At the HSE06 level, osmium replacing ruthenium in Ta2Ru [P-3m1] (on 1 of 12 sublattice sites) shows a substitution energy E_sub of 0.0 eV.
At the PBEsol level, Hf substituting for Zr (next to 6 Cu and 6 P) in Zr3Fe2Cu2P4 [P-3m1] (1 in 9) shows a substitution energy E_sub of 0.4 eV.
According to PBEsol, indium replacing aluminum (next to 6 Al, 2 Ir and 5 Pd) in IrPd3Al4 [R3] (on 1 of 16 sublattice sites) has a substitution energy E_sub of 1.3 eV.
At the rMS-RPBEl level, Te substituting for Ta in 2H-TaSe2 [P63/mmc] (1 in 8) (remark: doubtful: it includes the strain energy of another functional's geometry) shows a substitution energy E_sub of 3.7 eV.
At the BEEF-vdW level, gallium replacing indium in BaCu2InS4 [I-42m] (on 1 of 4 sublattice sites) (remark: doubtful: it includes the strain energy of another functional's geometry) shows a substitution energy E_sub of -0.4 eV.
At the r2SCAN level, lead replacing aluminum in LaYAl2 [Fm-3m] (on 1 of 16 sublattice sites) (remark: doubtful) shows a substitution energy E_sub of -0.2 eV.
At the PBEsol level, Ni substituting for Zn in orthorhombic ZnSiN2 [Pna21] (1 in 8) shows a substitution energy E_sub of 2.1 eV.
According to SOGGA, Al substituting for Ge in Ag2FeGeSe4 [Pm] (1 in 4) (remark: doubtful: it includes the strain energy of another functional's geometry) has a substitution energy E_sub of -1.3 eV.
At the r2SCAN level, yttrium replacing chromium in A15 Cr3Si (on 1 of 24 sublattice sites) shows a substitution energy E_sub of 3.8 eV.
At the MACE-MPA-0 (machine-learned potential) level, hydrogen replacing oxygen (site 2 of 3) in Ruddlesden–Popper Sr3Ti2O7 [I4/mmm] (on 1 of 14 sublattice sites) shows a substitution energy E_sub of 4.2 eV.
At the PBEsol level, bismuth replacing mercury (3-fold site) in Cs2Hg3Sn2S8 [P-1] (on 1 of 6 sublattice sites) shows a substitution energy E_sub of 1.0 eV.
According to PBEsol, Bi substituting for Te in UAsTe [P4/nmm] (1 in 8) has a substitution energy E_sub of 1.4 eV.
At the r2SCAN level, palladium replacing platinum (4-fold site) in Sr2MnPt3Si4 [C222] (on 1 of 9 sublattice sites) shows a substitution energy E_sub of 0.6 eV.
At the r2SCAN level, Sr substituting for Eu in EuPt4In [F-43m] (1 in 4) shows a substitution energy E_sub of 0.6 eV.
At the LDA level, Te substituting for I in a sheet of RhClI2 (1 in 16) (remark: doubtful: it includes the strain energy of another functional's geometry) shows a substitution energy E_sub of 1.3 eV.
According to PET-OMat-S+D3(BJ) (machine-learned potential), cadmium replacing indium in wolframite-type InNbO4 (on 1 of 4 sublattice sites) has a substitution energy E_sub of 2.7 eV.
At the HSE06 level, Sc substituting for W in WAs2 [C2/m] (1 in 12) shows a substitution energy E_sub of -2.2 eV.
According to r²SCAN+D3(BJ), cadmium replacing tellurium in hexagonal GaTe [P63/mmc] (on 1 of 16 sublattice sites) has a substitution energy E_sub of 2.5 eV.
At the HSE06 level, aluminum replacing tin (site 1 of 3) in Sn3Si5 [Pm] (on 1 of 12 sublattice sites) (remark: doubtful: it includes the strain energy of another functional's geometry) shows a substitution energy E_sub of 0.4 eV.
According to PBEsol, nitrogen replacing oxygen (site 1 of 4) in MgNiP2O7 [C2] (on 1 of 21 sublattice sites) has a substitution energy E_sub of 4.1 eV.
At the r2SCAN level, zinc replacing bismuth in Bi2S3O12 [C2/c] (on 1 of 4 sublattice sites) shows a substitution energy E_sub of 2.2 eV.
According to r2SCAN, phosphorus replacing antimony in Sr3BSbO3 [P63/mmc] (on 1 of 6 sublattice sites) has a substitution energy E_sub of 0.3 eV.
At the MS-B86bl level, niobium replacing vanadium in TiV2Si6 [C222] (on 1 of 8 sublattice sites) (remark: doubtful: it includes the strain energy of another functional's geometry) shows a substitution energy E_sub of -0.1 eV.
According to SevenNet-l3i5 (machine-learned potential), selenium replacing boron in WB [C2/c] (on 1 of 14 sublattice sites) has a substitution energy E_sub of 3.8 eV.
According to PBEsol, selenium replacing sulfur (next to 1 Ag, 1 Sc and 2 Sn) in ScAgSnS4 [Imma] (on 1 of 16 sublattice sites) has a substitution energy E_sub of 0.3 eV.
At the r2SCAN level, tin replacing gallium in Ga2Se5 [I4/m] (on 1 of 8 sublattice sites) shows a substitution energy E_sub of 1.6 eV.
According to r²SCAN+rVV10, Pb substituting for Ge in rutile GeO2 [P42/mnm] (1 in 8) has a substitution energy E_sub of 4.0 eV.
According to r2SCAN, aluminum replacing platinum in MgPt2Zn2Ga2 [R-3m] (on 1 of 8 sublattice sites) has a substitution energy E_sub of 2.1 eV.
At the r2SCAN level, Ge substituting for Zn in Cu2ZnSiSe4 [Pmn21] (1 in 4) shows a substitution energy E_sub of 2.0 eV.
At the r²SCAN+rVV10 level, cadmium replacing palladium in Zr2PdAu3 [P4mm] (on 1 of 4 sublattice sites) shows a substitution energy E_sub of 1.7 eV.
According to r2SCAN, F substituting for O in FrYO2 [P63/mmc] (1 in 16) has a substitution energy E_sub of 0.3 eV.
At the PET-MAD-S 1.6 (machine-learned potential) level, Ti substituting for Zr in HfZrB4 [P6/mmm] (1 in 4) shows a substitution energy E_sub of 0.2 eV.